DFT results

amorphous HfO2 with 6.7 OH/nm², reaction MoCp2H2 → MoH(C5H5)2* + H* (MoCp2H2 = bis(cyclopentadienyl)dihydridomolybdenum), 1.19 nm² surface unit cell by optB88-vdW//r2SCAN+rVV10 (remark: not checked against measurements; one patch of a glass that a learned potential made) → adsorbed-product state energy with respect to the isolated reactants 0.13 eV
clean TiN(100) surface, reaction Ru(cymene)(chd) → Ru(chd)* + cymene* (Ru(cymene)(chd) = (1,3-cyclohexadiene)(p-cymene)ruthenium) at a full inhibitor layer of acetic acid (bound by AcOH → C2H3O2* + ½ H2; 5.6 per nm²), less one molecule per cell,, 10 Pa gas pressure, 1.78 nm² cell by transition-state theory on r2SCAN+rVV10 (remark: not checked against measurements; from a constrained structure, not a true saddle; with estimated vibrations) → lg(A/s⁻¹) for the forward reaction of the adsorbed reactant, T = 250 °C 12.6, log k (base 10, k in s⁻¹) for the surface reaction from the adsorbed state at 250 °C -35.8